First-principles data

* body-centered tetragonal niobium dioxide (I41/a, no. 88), Au interstitial defect (Au_i): HSE06 hybrid DFT (remark: this charge state isn't settled) shortest Au–O separation, defect charge +3 2.01 Å, shortest Au–O separation, defect charge +2 1.99 Å, shortest Au–O separation, defect charge +1 2.00 Å
* Si(111) with an on-top H monolayer (one per top Si) plus an additional 2.6 HF per nm², recoil ejection of H from the surface, T = 0 K, cell area A = 1.15 nm², outward recoil ⊥ surface, H bound to 1 surface Si, height −1.44 Å relative to the topmost atom: r2SCAN+rVV10 on r2SCAN geometries (remark: the same calculation in r2SCAN missed its lab check on differences between elements' cohesive energies) energy to remove a neutral H atom to infinity without relaxation 3.65 eV
* w-Al0.250Ga0.750N with a 180° domain wall on (21-30), kinked IDB*, kink spacing 2½ cells, migrating by kink motion, single random configuration of 216 sites: PBEsol on r2SCAN+rVV10 geometries (remark: not checked against measurements) domain wall formation energy per unit area 350 mJ/m²
* dehydrated a-SiO2 (1.4 free OH nm⁻², strained and exposed Si), reaction PH2(tBu) → PH2* + tBu* (opening one of the surface's Si-O bonds; PH2(tBu) = (tert-butyl)phosphine), 1.45 nm² periodic slab model: ωB97M-V//r2SCAN+rVV10 (remark: not checked against measurements; one patch of a glass that a learned potential made; the slab has a lower form) annealed-surface reaction energy, separated reactants to adsorbed products -0.95 eV
* reaction Mo((CH3)3CN)2Cl2(g) + 3 H2(g) → Mo(s) + 2 CH3CN(g) + 4 CH4(g) + 2 HCl(g): ωB97M(2) with measured sublimation enthalpies (remark: the same calculation in ωB97M-V missed its lab check) enthalpy change of the reaction at 298 K 0.46 eV
* HfO2, tetragonal, S.G. P42/nmc, 6.25% of cation sites occupied by Ti, epitaxial constraint: polar phase (111), biaxial strain -1%, orientation of lowest energy for this phase, 1 SQS, Hf30Ti2O64: r2SCAN meta-GGA (remark: the same calculation in r2SCAN+rVV10 missed its lab check; the tetragonal cell is distorted, and is tetragonal only on average; linear only in small fields) εr^S (static, mean) 35.5, clamped static out-of-plane κ for a fourfold axis about 55° to the film normal 30.9, smallest principal component of the clamped static dielectric tensor 18.2, intermediate principal component of the static permittivity tensor (clamped) 36.5, greatest principal value of the static relative permittivity tensor at zero strain change 51.7
* surface-hydroxylated m-HfO2(-111) (2.3 OH_t and 2.3 OH_br per nm²), C atom (bonded to O and W, and to O of the surface) of intact adsorbed W(CO)6, coverage 0.76 × 10¹⁴ cm⁻²: r2SCAN on r2SCAN+rVV10 geometries (remark: a bond of the surface opens) ground-state partial charge on C from Bader analysis 1.20 e
* the reaction SiBrI* → SiI* + Br* on Si-terminated TiSi(210) (axes b < c < a): RPBE//rev-vdW-DF2 (remark: not checked against measurements) reaction energy at infinite separation of the adsorbed species 0.03 eV